Simulation summary

## CsSbS₂ [R3m, no. 160]
DFT (PBEsol) results
Debye temperature ΘD from the average sound velocity: 236.1 K